Calculations on Na3Ca3InP4 [P63mc] with r2SCAN shifted to the HSE06 gap yield an index of refraction at 589 nm for light polarized perpendicular to the c-axis of 2.92 and a n (E ∥ c, λ = 589 nm) of 2.98.